DFT results

r2SCAN+rVV10 run on clean Ru(0001), reaction SiH2(NEt2)2 → SiH(NEt2)2* + H* (SiH2(NEt2)2 = bis(diethylamino)silane) at a full inhibitor layer of aniline (bound by aniline → C6H6N* + ½ H2; 1.9 per nm²), 1.57 nm² surface unit cell finished: Bader charge of the reacting Ru atom at the transition state = -0.26 e, Bader charge of the reacting Si atom at the transition state = 2.27 e, Bader charge of the reacting H atom at the transition state = -0.20 e